Calculated properties

Crystal, Functional, Remark, Reaction energy for separately adsorbed reactants and products [eV]
cyclo[CH(O)CH2CH2CHCHCH]_ad + O_ad → cyclo[CH(O)CH2CHCHCHCH]_ad + OH_ad on the (10-15) surface of Ru, rev-vdW-DF2, not checked against measurements, -0.09